DFT results

Compound, Symmetry, Method, Result
V2RhGa, I4/mmm, r2SCAN meta-GGA, volume-normalized absorption cross section of a small nanosphere in water (400–700 nm) 10 μm²/μm³; volume-normalized absorption cross section of a small nanosphere in water (700–1350 nm) 3.1 μm²/μm³
CuAu3Zn4, R-3m, r2SCAN meta-GGA, lightness in the CIE L*a*b* color space 83; colour parameter a* 7; b* 3; C* value in CIELAB color space 8